We ran GAM on δ-Al3Ni2 and found that its density of states N(E) averaged over approximately EF ± 0.2 eV is 0.294 states/eV per atom.
When orthorhombic Pt5Pb (Cmmm) is calculated with HSE12s, the calculated VBM–CBM gap is 0.00 eV.
We ran DFT (PBEsol) on monoclinic Sr2N2H (C2/c) and found that its ΘD (elastic) is 299.4 K.
When orthorhombic ICl (Cmcm) is calculated with HSE06+D3, the lowest optical phonon frequency at Γ (imaginary shown as negative) is 39.04 cm⁻¹.
We ran HSE06 hybrid DFT on FeSi2 (Fm-3m) (-0.5% biaxial strain in the (111) plane) and found that its density of states N(E) averaged over approximately EF ± 0.2 eV is 0.659 states/eV per atom, its mean magnitude of the group velocity on the Fermi surface is 5.465 10⁵ m/s, its energy relative to the unstrained structure is -0.362 meV atom⁻¹ and its mean in-plane stress (negative in compression) is 0.584 GPa.
We ran HSE06 hybrid DFT on monoclinic Ga2PSb (C2/m) and found that its density of states N(E) averaged over approximately EF ± 0.2 eV is 0.349 states/eV per atom and its mean magnitude of the group velocity on the Fermi surface is 10.72 10⁵ m/s.
When orthorhombic CoPt3O6 (Cmmm) (under an applied pressure of 4 GPa) is calculated with DFT (PBEsol) (remark: not the ground state; without LO-TO splitting), the top zone-centre optical mode is 743 cm⁻¹.
We ran r2SCAN meta-GGA on tetragonal AgMg2AlTe4 (I-42m) (under an applied pressure of 1.5 GPa) and found that its volume per atom is 31.2 Å3/atom.
When cubic Sr2InTaO6 (Fm-3m) (same cell size and shape as Sr2FeTaO6) is calculated with HSE06 hybrid DFT (remark: without LO-TO splitting), the top zone-centre optical mode is 994 cm⁻¹.
When tetragonal WIr4Al3 (P4/mmm) is calculated with DFT (PBEsol), the lowest optical phonon frequency at Γ (imaginary shown as negative) is 71.66 cm⁻¹, the basal-plane resistivity due to electron-phonon scattering at 300 K is 10.80 μΩ·cm, the c-axis electron-phonon resistivity at 300 K is 10.93 μΩ·cm, the λ is 0.537 and the average distance an electron travels between collisions at 300 K is 24.23 nm.
We ran r2SCAN meta-GGA on tetragonal LaRuCoB2 (I-4m2) and found that its density of states N(E) averaged over approximately EF ± 0.4 eV is 0.423 states/eV per atom.
We ran DFT (PBEsol) on tetragonal Er2BiN2 (I4/mmm) (same cell size and shape as Er2BiO2) and found that its density of states N(E) averaged over approximately EF ± 0.2 eV is 2.639 states/eV per atom, its spin polarisation near the Fermi level is -64.83 % and its max. atomic spin moment ms is 2.764 μB.
When Ti4PbGe (P-6m2) is calculated with vdW-DF3-opt2, the calculated VBM–CBM gap is 0.00 eV.
When BaAlIn2Ge (Imm2) is calculated with HSE12s, the calculated VBM–CBM gap is 0.00 eV.
When monoclinic Hf2ZrS2Te2Se2 (C2/m) is calculated with rMS-RPBEl (remark: doubtful: it includes the strain energy of another functional's geometry), the ΔEf is -1.21 eV per atom.
We ran DFT (PBEsol) on RbGaBrCl2 (P1) and found that its low-frequency dielectric constant is 5.9.
When YInSTe (R3m) is calculated with MACE-MPA-0 (machine-learned potential), the ΔEf is -1.19 eV per atom.
We ran DFT (PBEsol) on trigonal MgAu2ZnIn (P3m1) and found that its ΔEf is -0.34 eV per atom.
When orthorhombic Cs3Au2Br (Immm) is calculated with PET-OMat-S (machine-learned potential), the VRH shear modulus G is 4.45 GPa, the E_VRH is 11.36 GPa, the Poisson's ratio νH in the Hill approximation is 0.277, the vL (polycrystal) is 1.748 km s⁻¹, the transverse acoustic velocity vT in polycrystalline form is 0.971 km s⁻¹ and the ΘD (elastic) is 86.71 K.
When Ta2WTi (Fm-3m) is calculated with r2SCAN meta-GGA, the intrinsic resistivity at 300 K is 21.8 μΩ·cm.
We ran r2SCAN+D4 on monoclinic Al2GaPO7 (Cm) and found that its low-frequency dielectric constant is 7.5.
We ran vdW-DF on orthorhombic CaMg2Se3 (Immm) and found that its harmonic average of the effective mass of holes over crystal directions is 0.420 m0.
We ran PET-OMat-S (machine-learned potential) on trigonal BaLaSn2Ge2 (P-3m1) and found that its elastic tensor component C44 is 30.72 GPa, its Poisson's ratio νH in the Hill approximation is 0.308, its vL (polycrystal) is 3.335 km s⁻¹, its transverse acoustic velocity vT in polycrystalline form is 1.755 km s⁻¹ and its ΘD (elastic) is 187.2 K.
We ran WC on tetragonal Zr4NiCo (I422) and found that its density of states N(E) averaged over approximately EF ± 0.4 eV is 1.220 states/eV per atom.
When rhombohedral Cd3ZnSTe3 (R3m) is calculated with DFT (PBEsol), the volume per atom is 30.1 Å3/atom.
When trigonal BaCaAu2P2 (P-3m1) (same cell size and shape as BaCaAg2P2) is calculated with DFT (PBEsol), the calculated VBM–CBM gap is 0.00 eV.
We ran GFN1-xTB (tight binding) on orthorhombic GaAl2P3 (Imm2) (+1% axial strain in the [100] direction) and found that its volume per atom is 21.8 Å3/atom.
We ran r2SCAN+D4 on trigonal Ca2MgTe3 (P-3m1) and found that its lowest optical phonon frequency at Γ (imaginary shown as negative) is 66.75 cm⁻¹, its average ε∞ is 6.383, its long-wavelength refractive index n∞ averaged over polarisation directions is 2.526 and its optical birefringence (extraordinary minus ordinary) is 0.006.
When orthorhombic Tl2ICl (Amm2) is calculated with rVV10, the calculated VBM–CBM gap is 1.43 eV.
When scheelite-type ScVO4 (I4_1/a) is calculated with DFT (PBEsol), the lowest optical phonon frequency at Γ (imaginary shown as negative) is 173.8 cm⁻¹, the mean κ_lat (T = 300 K) is 4.790 W/m-K, the phonon thermal conductivity perpendicular to the c-axis at 300 K is 5.335 W/m-K, the κL along the c axis at 300 K is 3.699 W/m-K and the average lattice thermal conductivity of the isotopically pure crystal at 300 K is 4.791 W/m-K.
We ran DFT-LDA on trigonal Ti2Mo2S5Te3 (P3m1) (remark: doubtful: it includes the strain energy of another functional's geometry) and found that its ΔEf is -0.94 eV per atom.
When monoclinic Sc2InYN4 (Cm) is calculated with r2SCAN meta-GGA, the harmonic average of the effective mass of holes over crystal directions is 0.663 m0.